Calculated properties

anatase (titania), zinc incorporated on the titanium sublattice, charge -1, spin 1/2, about C2v symmetry, nucleus: Ti with 6 O at 1.84 to 2.07 Å, 2.07 Å from the atom with the most spin, mean of 2 alike by hybrid DFT (HSE06) (remark: this charge is never the stable one) -> principal ⁴⁷Ti hyperfine value (smallest in size) 3.05 MHz, principal ⁴⁷Ti hyperfine value (middle in size) 3.52 MHz, principal ⁴⁷Ti hyperfine value (largest in size) 3.67 MHz, core-polarization part of the isotropic ⁴⁷Ti hyperfine coupling -1.14 MHz
a shorted capacitor of wurtzite Ga0.67Sc0.33N (0001) between Ti-ended TiB2(0001) electrodes, 8 cation planes thick, ordered alloy with zigzag chains of the rarer cation, AlB2-type TiB2 strained to fit the film, single domain, planes counted from the interface that the polarization points away from by r²SCAN+rVV10 (remark: not checked against measurements; the electrode is strained by up to 5.3%; an interface reacted) -> out-of-plane polar cation-anion offset in cation plane 7 0.63 Å, out-of-plane polar cation-anion offset in cation plane 8 -1.25 Å
β-silicon nitride (P6₃/m), nitrogen-site vacancy next to carbon incorporated on the silicon sublattice, 3-coordinate N site, mean N–Si bond length 1.73 Å, spin-only moments 1 μB (charge 0) and 0 μB (charge -1), charge -1 in a higher-lying local minimum by DFT (r2SCAN) (remark: this method missed its lab check) -> transition level above valence band (0/-1) 3.37 eV, transition level below conduction band (0/-1) 1.62 eV
heavily silicon-doped GaP (F-43m, 1.5×10²¹ dopant atoms/cm³ on 6.25% of the gallium sites), neutral dopants on a regular lattice, r2SCAN cell of the dopant-free crystal, SOC off by HSE06 on r²SCAN geometries (remark: this method missed its lab check; the sampled k-points may miss some valleys) -> Fermi level above the valence band edge 2.502 eV, optical effective mass of the electrons 0.412 m_e, unscreened plasma energy 2.27 eV
amorphous In-Ga-Zn-O (In:Ga:Zn = 3:1:1), In atom (bonded to 5 O; 3.72 Å from the defect) at interstitial H (charge -1; as H on metal; nearest metals In at 1.8 Å, In at 2.0 Å, Ga at 3.2 Å, Zn at 3.3 Å and Ga at 3.5 Å) by LAK on r²SCAN geometries (remark: such values missed their lab check, which had only other elements; a learned potential made the glass; usually not the lowest form at this charge) -> quadrupole coupling C_Q of ¹¹⁵In -232 MHz
Ni2Si (Pnma), Re on Ni's site, the lowest of the inequivalent sites by optB86b-vdW on r²SCAN geometries (remark: not checked against measurements) -> solution energy (against bulk Re and bulk Ni) 1.03 eV
wurtzite zinc(II) oxide (P6₃mc), platinum incorporated on the zinc sublattice, charge -1, spin 1/2, about Cs symmetry, nucleus: O with 3 Zn at 1.90 to 2.01 Å and 1 Pt at 2.04 Å, 2.04 Å from the atom with the most spin, mean of 2 alike by r²SCAN on HSE06 geometries (remark: in a test radical the isotropic part was over 25% off the all-electron value) -> isotropic ¹⁷O hyperfine coupling a -9.19 MHz, axial ¹⁷O hyperfine coupling b (A∥ = a + 2b) -6.77 MHz
α-cristobalite SiO2(101) with 4.9 F per nm², etch step (*O)SiF3 + ClF3(g) → *OClF2 + SiF4(g) (ClF3 breaking the last Si-O back bond; once the site has reacted with 2 HF), 1.63 nm² cell by rev-vdW-DF2//r²SCAN+rVV10 (remark: not checked against measurements) -> adsorption energy before reaction (negative if bound) -0.44 eV, reaction energy (from the separated reactants to the separated products, at the best site found) -0.66 eV